{"formula": "orthorhombic Mn₂PN₃", "sg": "Cmc2₁, #36", "xc": "r2SCAN+rVV10", "net magnetic moment [μB/atom]": 0.00}
{"formula": "rhombohedral RuLaBa₂O₆", "sg": "R-3, #148", "xc": "HSE06", "calculated band gap [eV]": 2.41}
{"formula": "zinc-blende AlSb", "xc": "HSEsol", "formation energy [eV/atom]": -0.26, "measured": "formation enthalpy = -50.2 kJ/mol (cubic, 298 K)"}
{"formula": "rhombohedral AlHoS₃", "sg": "R32, #155", "xc": "HSE06", "remark": "4f levels left out", "calculated least direct gap [eV]": 2.91}
{"formula": "RbNaTiO3", "sg": "Cmcm", "xc": "r2SCAN", "density [g/cm³]": 3.80, "energy above competing phases [meV/atom]": -23, "cohesive energy [eV/atom]": 5.17}
{"formula": "orthorhombic AuCsO₂", "sg": "Pnma, #62", "xc": "r2SCAN+rVV10", "volume [Å³/atom]": 24.3}
{"formula": "NaPtCrO4", "sg": "P21/m", "xc": "r2SCAN+U", "density [g/cm³]": 6.33, "energy above competing phases [meV/atom]": 16}
{"formula": "ζ-Mn₂N", "sg": "Pbcn, #60", "xc": "r2SCAN", "density [g/cm³]": 6.12, "energy above competing phases [meV/atom]": 49, "states at Fermi level [per eV per atom]": 0.38, "measured": "Mn2N (phase not stated): density = 6.51 g/cm³ (X-ray)"}